Simulation summary

Crystal & System & Method & Remark & Result \\
\hline
Ir(CH2CHCH2)3* → Ir(CH2CHCH2)2* + CH2CHCH2* on NH-precovered Ir(111) (3.7 NH/nm²) & slab cell with a surface area of 1.61 nm² & r²SCAN+rVV10//rev-vdW-DF2 & the same calculation in rev-vdW-DF2 missed its lab check on clean surfaces' barriers; counts from the reactant's rearranged layer; the top may be too high, as its layer is in a higher form than the reactant's; the search may have missed a lower arrangement of the layer; any barrier to entering the layer is left out; DFT didn't follow the whole path; the saddle is mainly another motion than the bond's breaking & energy of the transition state relative to the gas-phase reactant -0.19 eV \\
interstitial O in amorphous In-Ga-Zn oxide (In:Ga:Zn = 1:4:1) & mean over sites & HSE06 (relaxed in HSE06) & a learned potential made the glass; not checked against measurements; it may sooner change its charge at most sites; a lower hop is often missed & lowest single-hop barrier (charge 0, the O-O bond passes to another pair of O) 1.42 eV \\
sapphire (Al2O3) & nickel interstitial, charge +3, spin 1/2, about Ci symmetry, nucleus: O with 4 Al at 1.84 to 1.99 Å, 4.63 Å from the atom with the most spin, mean of 2 alike & DD-PBE0 on HSE06 geometries & - & isotropic ¹⁷O hyperfine coupling a -1.48 MHz; axial ¹⁷O hyperfine coupling b (A∥ = a + 2b) -0.63 MHz; quadrupole coupling eQVzz/h of ¹⁷O 2.38 MHz; net spin on the atom (in its Voronoi cell) 0.003 electrons \\
Ga2O3 with an amorphous structure & Ga atom (bonded to 4 O; to 5 O without the defect; 3.44 Å from the defect) at interstitial H (charge +1; as a hydroxyl; nearest metals Ga at 2.4 Å, Ga at 2.4 Å, Ga at 2.8 Å, Ga at 3.0 Å and Ga at 3.3 Å) & HSE06 on r²SCAN geometries & such values missed their lab check; a learned potential made the glass; the sign means little, as η is near 1 & quadrupole coupling C_Q of ⁷¹Ga -6.1 MHz \\